According to the study of a defect (r2SCAN, against HSE06's band edges), O vacancy in BiScO4 (P-421m) has a mid-gap defect formation enthalpy ΔHf(V_O) under extreme oxygen-poor growth conditions of 0.95 eV.